Calculated properties

NaLaMgSb2 (P3m1, trigonal) was studied in r2SCAN, where its net magnetic moment equals 0.00 μB/atom.
Within r2SCAN+rVV10, Li2MnS3 (C2/m, monoclinic) is found to have a net magnetic moment of 0.00 μB/atom.
Within r2SCAN, YPtSi (P213) is found to have a net magnetic moment of 0.00 μB/atom.
Within HSE06, lithium azide (LiN3) (C2/m) is found to have a net magnetic moment of 0.00 μB/atom.
LaHfBO5 (C2) was studied in PBE, where its net magnetic moment equals 0.00 μB/atom.
Within PBE, Heusler ScCu2In (Fm-3m, cubic) is found to have a net magnetic moment of 0.00 μB/atom.
Within r2SCAN+rVV10, SbO2F (Pnma, orthorhombic) is found to have a net magnetic moment of 0.00 μB/atom.
Rb2Y2FeO5 (P1, triclinic) was studied in r2SCAN+U, where its net magnetic moment equals 0.00 μB/atom.
Cs2AgAuBr6 (Fm-3m, cubic) was studied in r2SCAN+rVV10, where its net magnetic moment equals 0.00 μB/atom.
Within r2SCAN+rVV10, BaAu2Se2 (C2/m, monoclinic) is found to have a net magnetic moment of 0.00 μB/atom.
NaInS2 (R-3m) was studied in r2SCAN, where its net magnetic moment equals 0.00 μB/atom.
Within r2SCAN+rVV10, KBrO3 (R3m) is found to have a net magnetic moment of 0.00 μB/atom.
BeB2C2 (Cc, monoclinic) was studied in HSE06, where its net magnetic moment equals 0.00 μB/atom.
Within r2SCANh, Li2In2SiS6 (Cc, monoclinic) is found to have a net magnetic moment of 0.00 μB/atom.
Tl2Ca4O5 (P-3m1, trigonal) was studied in r2SCAN+rVV10, where its net magnetic moment equals 0.00 μB/atom.
Within rev-vdW-DF2, LiTl3Cl6 (Fm-3m) is found to have a net magnetic moment of 0.00 μB/atom.